Computed values

With PET-MAD-S 1.6 (machine-learned potential), we obtain for Bi₂SnBa₂ (Cmc2₁, #36) a lowest optical phonon at the zone centre (negative if imaginary) of 29.34 cm⁻¹.

Calculations on the (11-20) surface of ScInS2 (P63/mmc) (5.5 Å film) with DFT-HSE06 yield a surface energy of 0.62 J/m².

With MACE-MPA-0 (machine-learned potential), we obtain for the CuPd₂Zr(100) surface (Pmmn, #59) (6.8 Å thick) a surface energy of 1.44 J/m².

With PBEsol+SOC, we obtain for Sn₂Fe (I4/mcm, #140) (remark: not the ground state) a density of states within about 0.4 eV of the Fermi level of 0.668 states/eV per atom, a largest spin moment on one atom of 1.820 μB and a largest orbital moment on one atom, in size of 0.056 μB. In experiments on it, the ordered moment is 1.64 μB (C16 (CuAl2 type), for Fe, 5 K).

With DFT-PBEsol, we obtain for Ga₂CuZnEu (I2₁2₁2₁, #24) a volume of 17.9 Å³ per atom.

Calculations on HfZr2AlN (Cmcm) with DFT-HSE06 yield a volume of 17.1 Å³ per atom.

With DFT-r2SCAN, we obtain for a neutral Se vacancy defect (next to 1 In and 2 Sb) in a sheet of InSbSe₃ (20-atom supercell) an electron affinity of 4.72 eV.

With DFT-HSE06, we obtain for the AgAuPdY(100) surface (I-4m2, #119) (8.3 Å thick) a density of states within about 0.2 eV of the Fermi level of 0.473 states/eV per atom.

Calculations on ordered Sr₀.₇₅Ca₀.₂₅S (P4/mmm, #123) with r2SCAN+D3(BJ)-ATM yield a formation energy of -2.54 eV per atom.

With DFT-r2SCAN, we obtain for Al₅W (C2/c, #15) a density of states within about 0.4 eV of the Fermi level of 0.250 states/eV per atom.

With MS-PBEl, we obtain for AuSn4Sb (C2/c) a calculated band gap of 0.00 eV.

With mBJ, we obtain for AgBGeO₄ (I-4, #82) a calculated widest gap near the Fermi level of 3.443 eV and a calculated gap between filled and empty levels of 3.443 eV.

With DFT-HSE06, we obtain for ordered Hf₁.₅Ti₀.₅Pd (P4mm, #99) a density of states within about 0.4 eV of the Fermi level of 0.539 states/eV per atom.

With optB88-vdW, we obtain for InY₄Se₃ (I4/mmm, #139) a density of states within about 0.4 eV of the Fermi level of 0.331 states/eV per atom.

With SevenNet-l3i5 (machine-learned potential), we obtain for Au₂RhNb₂ (Immm, #71) a shear modulus (Hill average) of 23.80 GPa, a Young's modulus (Hill average) of 68.62 GPa, a Poisson's ratio (Hill average) of 0.441, a longitudinal speed of sound in a polycrystal of 4.161 km/s, a transverse speed of sound in a polycrystal of 1.348 km/s and an elastic Debye temperature of 176.6 K.

Calculations on BeSr₂P₂ (Cmc2₁, #36) with DFT-HSE06 (remark: doubtful) yield a calculated band gap of 0.30 eV.

With r2SCAN+SOC, we obtain for MgPt2Al (P4/mmm) (remark: doubtful: it includes the strain energy of another functional's geometry) a formation energy of -0.99 eV per atom.

With DFT-PBEsol, we obtain for PdCuZnAl (F-43m) an elastic constant C44 of 88.25 GPa and a Poisson's ratio (Hill average) of 0.385.

Calculations on AlScLu₂O₆ (C2/m, #12) with DFT-HSE06 yield a lattice constant a of 9.278 Å, a lattice constant b of 5.366 Å and a lattice constant c of 5.309 Å.

Calculations on a neutral Ta-on-Hf antisite defect (next to 4 C and 2 N) in Ta₂Hf₂C₃N (Pmmm, #47) (32-atom supercell) with DFT-r2SCAN yield a density of states within about 0.4 eV of the Fermi level of 0.245 states/eV per atom.

With DFT (LDA), we obtain for Ni₈Co₃ (C2/m, #12) a density of states within about 0.4 eV of the Fermi level of 1.357 states/eV per atom, a spin polarisation near the Fermi level of -64.95 % and a largest spin moment on one atom of 1.649 μB.

Calculations on the (001) surface of Lu2Te3 (Fddd) (12.6 Å film) with SOGGA yield an electron affinity of 3.88 eV.

Calculations on MoP₂ (Cmc2₁, #36) with MS-PBEl yield a density of states within about 0.2 eV of the Fermi level of 0.159 states/eV per atom.

Calculations on the ordered AgGaS₀.₅Se₁.₅(100) surface (C2, #5) (16.3 Å thick) with DFT-HSE06 yield an electron affinity of 4.68 eV.